1. C6H6N2O2Te (P-1), 2 GPa: rVV10 average volume per atom 10 A^3/atom
2. copper chromium chloride Cu2CrCl6 (R3): r2SCAN+rVV10 N(E) within ~0.2 eV of EF 0.894 states/eV per atom, spin polarization near EF -73.31 %, largest single-site spin moment (m_max) 2.940 Bohr magnetons
3. rubidium tantalum bromide Rb2TaBr6 (Fm-3m), cell parameters taken from K2TaBr6: LAK N(E) within ~0.2 eV of EF 0.989 states/eV per atom
4. Ta3ZnN (Cmcm): PBEsol softest optical mode frequency at q = 0 (negative if unstable) 85.82 cm-1